DFT results

With PBEsol+DMFT, we obtain for Ni<sub>5</sub>Ge (space group C2/m, no. 12) (+2% biaxial strain parallel to (100)) a largest persistent d-electron local moment in the paramagnet of 0.223 μ_B, a largest unscreened (instantaneous) d-shell local moment of 1.025 μ_B and an effective mass enhancement of 1.838.

Calculations on Au<sub>6</sub>CdSb (space group Pmm2, no. 25) with PET-OMat-S (machine-learned potential) (remark: without LO-TO splitting) yield a highest-frequency Γ mode without LO–TO splitting of 131 cm-1.

With DFT (PBEsol), we obtain for SrCaBi6 (space group Cmmm) (Cmmm order) a D<sub>calc</sub> of 9.445 g/cm3, an average nearest-neighbor distance of 3.448 Å, an a of 6.968 Å, a unit cell dimension b of 20.80 Å and a lattice constant c of 10.05 Å.

Calculations on YCoIn<sub>5</sub> (space group P4/mmm, no. 123) with DFT (PBEsol) yield a reflectance R at λ = 589 nm of 65.22 %, a 589 nm refractive index of 3.949, a k (589 nm) of 4.575, a 193 nm refractive index of 0.761 and a k (193 nm) of 2.275.

With DFT (PBEsol), we obtain for SnPdTe<sub>3</sub>Se (space group P3m1, no. 156) a V/N of 25.5 Å³/atom.

With N12-SX, we obtain for Cs<sub>2</sub>FeBrF<sub>6</sub> (space group I4/mmm, no. 139) (ferromagnetic (101) planes stacked antiferromagnetically) a magnetization M of 0.00 μ_B/atom.

With HSE12s, we obtain for Sc<sub>2</sub>HfIn (space group P4/mmm, no. 123) a C13 of 71.26 GPa, a C33 of 89.05 GPa, a C44 of 87.49 GPa, a Poisson's ratio from the Hill-averaged bulk and shear moduli of 0.261, a longitudinal acoustic velocity (polycrystalline average) of 4.469 km s⁻¹ and a polycrystalline transverse sound velocity of 2.542 km s⁻¹.

Calculations on VPb2 (space group Fddd) (on the lattice of TaPb2) with r2SCAN meta-GGA yield a magnetization M of 0.72 μ_B/atom.

With DFT-LDA, we obtain for W2Ir3Zn (space group P4/mmm) a V/N of 14.1 Å³/atom.

Calculations on NbW2Mo4 (space group C2/m) (+1.6% uniaxial strain along [001]) with DFT (PBEsol) (remark: doubtful) yield an energy difference ΔE with respect to the unstrained lattice of 3.543 meV/atom.

Calculations on BaCoC2O6 (space group R-3m) with r²SCAN-L yield a near-Fermi-level density of states (DOS, window half-width ≈ 0.2 eV) of 0.447 states/eV per atom, a spin polarization around the Fermi energy of -100 % and a largest single-site spin moment (m<sub>max</sub>) of 2.620 μ_B.

Calculations on cesium hexafluorobromate(V) (CsBrF<sub>6</sub>) (space group R-3m, no. 166) (under uniaxial strain of -1.5% in the [0001] direction) with DFT (PBEsol) (remark: doubtful) yield a hole effective mass m<sub>h</sub>* harmonically averaged over directions of 6.446 m₀.

With PET-OMat-S (machine-learned potential), we obtain for Ag2CeN2 (space group P-3m1) (remark: without LO-TO splitting) a highest-frequency Γ mode without LO–TO splitting of 416 cm-1.

With HSE06 hybrid DFT, we obtain for Hf2ZrTaW4Si4 (space group Amm2) a near-Fermi-level density of states (DOS, window half-width ≈ 0.4 eV) of 0.510 states/eV per atom.

With r2SCAN meta-GGA, we obtain for V<sub>2</sub>Fe<sub>3</sub>Pt<sub>3</sub> (space group Pmmm, no. 47) (remark: doubtful) a magnetization M of 0.47 μ_B/atom.

Calculations on LiAlSe2 (lithium aluminum selenide) (space group Aem2) with DFT (PBEsol) yield a compression modulus of 38 GPa.

Calculations on WFeCo<sub>6</sub> (space group P4/mmm, no. 123) with MACE-MPA-0 (machine-learned potential) (remark: not the ground state) yield a formation energy of 0.02 eV per atom.

With PET-OMat-S (machine-learned potential), we obtain for LuAgCuAl (space group F-43m, no. 216) a longitudinal acoustic velocity (polycrystalline average) of 3.758 km s⁻¹, a polycrystalline transverse sound velocity of 1.642 km s⁻¹ and a Debye temperature derived from elastic moduli of 212.3 K.

As measured, B2O3 (P3121) has a formation enthalpy of -1272 kJ/mol (hexagonal). Calculations on diboron trioxide-I (initial structure: P3121) with PBEsol+D3(BJ) yield a formation energy of -2.50 eV per atom.

With DFT (PBEsol), we obtain for Ta<sub>11</sub>Cr (space group Cmmm, no. 65) (at 4 GPa) a near-Fermi-level density of states (DOS, window half-width ≈ 0.4 eV) of 1.229 states/eV per atom.

Calculations on WRhPtPd (space group P4mm) with DFT-LDA yield a near-Fermi-level density of states (DOS, window half-width ≈ 0.4 eV) of 0.818 states/eV per atom.

Calculations on Cs<sub>2</sub>CrBr<sub>6</sub> (space group Fm-3m, no. 225) (under uniaxial strain of +1% in the [110] direction) with HSE06 hybrid DFT yield a calculated energy gap of 0.00 eV.

Calculations on Pb<sub>3</sub>Sn<sub>2</sub>Se<sub>2</sub>Te<sub>3</sub> (space group C2/m, no. 12) with HISS yield a calculated lowest direct band-gap energy E<sub>dir</sub> of 0.549 eV and a hole effective mass m<sub>h</sub>* harmonically averaged over directions of 0.089 m₀.

With rSCAN, we obtain for PbGe<sub>2</sub>Br<sub>6</sub> (space group C2/m, no. 12) a median of the optical transition energies of 5.353 eV.